Simulation summary

the gas-phase reaction Si(CH2tBu)(NMe2)3 → Si(NMe2)3 + CH2tBu was studied in a collision-limit estimate on PBE0-D3(BJ) (remark: not checked against measurements), where its maximum possible log10 k∞ at 200 °C, k∞ in s⁻¹ equals -16.5, its maximum possible log10 k∞ at 300 °C, k∞ in s⁻¹ equals -9.8 and its maximum possible log10 k∞ at 400 °C, k∞ in s⁻¹ equals -5.1.
silver (100) surface, bare before adsorption, with 9.0 × 10¹⁴ Cl atoms/cm² adsorbed (1.33 nm² cell) was studied in r2SCAN+rVV10 (remark: a rebuilt layer, which a real surface needn't reach; from a provisional projection), where its pre-modification mean ICOHP of intact back bonds to Ag for lifted surface Ag coordinated by 3 added Cl equals -0.77 eV and its avg. ICOHP, intact back bonds to Ag (modified surface, lifted surface Ag bonded to 3 added Cl) equals -0.50 eV.
Within B3LYP-D4/C-PCM, the second transition state in the aqueous cleavage of the Si-O bond of Si(OH)2-O in the ring Si(OH)2O(Si(OH)2O)2 (a cluster model of strained SiO2) by F⁻ (3 further explicit waters, etchant at 1 mol/L, associative path; at this point: Si-O breaks) is found to have a distance between the central Si and the leaving O of 2.298 Å and an imaginary frequency magnitude of 194 cm^-1.
the aqueous cleavage of the Si-C bond of Si(OH)2F-CH2SiH3 (a cluster model of SiC or SiCO) by acid hydrolysis with H3O⁺ (3 further explicit waters, etchant at 1 mol/L, direct path with no adduct) was studied in ωB97M-V/SMD//B3LYP-D4 (remark: this method missed its lab check; probably too high, as the hydronium must stay beside the bond), where its ΔG_RC relative to isolated reactants (T = 25 °C) equals 32.2 kJ mol⁻¹, its G(TS1) − G(separated reactants) for H transfer at 25 °C equals 172.2 kJ mol⁻¹, its free energy ΔG_int at 25 °C of the reaction intermediate prior to bond scission relative to the free reactants equals 162.4 kJ mol⁻¹ and its Gibbs free energy change from the separated reactants to the product complex at 25 °C equals -30.7 kJ mol⁻¹.